First-principles data

monoclinic AuGeTeO<sub>6</sub> (space group C2/c, monoclinic); DFT-r2SCAN; mean atomic spin moment of gold including its induced spin density: 0.86 Bohr magnetons
monoclinic Ca<sub>2</sub>InIrO<sub>6</sub> (calcium indium iridium oxide) (space group P2<sub>1</sub>/c, monoclinic); DFT-r2SCAN; mean atomic spin moment of iridium including its induced spin density: 2 Bohr magnetons
tetragonal Ba<sub>2</sub>RhO<sub>4</sub> (barium rhodium oxide) (space group I4<sub>1</sub>/acd, tetragonal); DFT-r2SCAN; mean atomic spin moment of rhodium including its induced spin density: 0.98 Bohr magnetons
VNi6Ge (space group P4/mmm); DFT-r2SCAN; mean atomic spin moment of vanadium including its induced spin density: 0.19 Bohr magnetons